Simulation summary

Rb2Cs2TeHI in Imm2, orthorhombic
functional: r2SCAN
electron effective mass m*: 0.49 mₑ

Al3InSb4 in P-4m2, tetragonal, with the lattice vectors of GaAl3Sb4
functional: LDA
electron effective mass m*: 0.33 mₑ

CdMgAt4 in I4_1/a, tetragonal
functional: rMGGAC
electron effective mass m*: 0.26 mₑ

HgTi2Br4 in C2/m, monoclinic
functional: BEEF-vdW
remark: doubtful: the gap is so narrow that the bands may be inverted
electron effective mass m*: 2.10 mₑ

SnHgCuAuS4 in I-4, tetragonal
functional: HISS+SOC
electron effective mass m*: 0.12 mₑ

ZnCd3Te4 in R3m, rhombohedral
functional: PBEsol
electron effective mass m*: 0.06 mₑ

GaIn3S2Te4 in P1, triclinic
functional: r2SCAN
electron effective mass m*: 0.19 mₑ

Zn3AgKSO3 in Cm, monoclinic
functional: r2SCAN
electron effective mass m*: 0.27 mₑ